DFT results

Crystal	System	Theory	Remark	BE(Al 2p3/2) relative to E_vac of the surface prior to adsorption (single-line experimental calibration) [eV]
clean Cu2O(111)	Al atom (in C4H10AlO; bonded to O and C, and to 2 O of the surface) of reacted AlMe2(OiPr) (split into C4H10AlO (on Cu and O) and CH3 (on O)), adsorbed at a surface density of 0.81 × 10¹⁴ per cm²	PBEsol ΔSCF on r2SCAN+rVV10 geometries	its lab check passed, but had no case like this; another termination may be more stable; the surface is metastable, as it has a lower form; includes a rearrangement of the slab; its calibration, in a metal, may not carry over; other products may be lower	78.34